{"formula": "α-cristobalite SiO2(101) with 4.9 single silanols per nm²", "case": "band of the Si-O stretch of O bonded to Hf and Si (mixed with the Hf-O stretch of O bonded to Hf and Si; one mode per cell) at the reacting site after the step O-HfCl3* + H2Se → O-HfCl2(SeH)* + HCl (earlier: HfCl4 binds at O-H and loses Cl as HCl), 1.6 nm² cell", "xc": "DFT (PBEsol)", "remark": "not checked against measurements; the product may have lower forms; rough, from few k-points", "infrared intensity (per cell, summed over both in-plane directions) [km/mol]": 300}